{"compound": "Sb2Te5", "space_group": "C2/m", "system": "(20-1)-oriented surface, terminated by Te over Te and Sb", "method": "r2SCAN+rVV10", "isotropic part of the surface stress tensor (positive for tension) [N/m]": 0.0}
{"compound": "La4Al2O9", "space_group": "P21/c", "system": "O vacancy, site 4e at 0.43 0 0.11", "method": "DD-RSH-CAM", "remark": "further charges may be stable", "charge-state transition level (+2/+1) referenced to the VBM [eV]": 4.61, "charge-state transition level (+2/+1) under the CBM [eV]": 2.60, "charge-state transition level (+1/0) referenced to the VBM [eV]": 5.84, "charge-state transition level (+1/0) under the CBM [eV]": 1.36}